DFT results

Nb₂AuSe₄ in P3m1, trigonal
functional: r2SCAN+rVV10
resistivity–mean free path product along the worst axis: 53.7 ×10⁻¹⁶ Ω m²

Bi₃La₁₀Sb₃ in P6̄2m, hexagonal
functional: r2SCAN+rVV10
resistivity–mean free path product along the worst axis: 53.1 ×10⁻¹⁶ Ω m²
degree of spin polarization of the current: 54 %

HfZrTiNi4As4 in Pm
functional: r2SCAN
resistivity–mean free path product along the worst axis: 225 ×10⁻¹⁶ Ω m²

Rh₄ScLa₂As₃ in P4̄m2, tetragonal
functional: r2SCAN
resistivity–mean free path product along the worst axis: 42.4 ×10⁻¹⁶ Ω m²